DFT results

compound & space group & system & functional & remark & result \\
\hline
Mg2Cd3SeTe4 & R3m & - & vdW-DF2 & doubtful: it includes the strain energy of another functional's geometry & formation energy from the elements -0.69 eV atom⁻¹ \\
Nb$_{2}$IrPt$_{5}$ & No. 139 & uniaxial [100] strain of -1% & PBEsol & - & mean atomic volume 15.2 Å^3/atom \\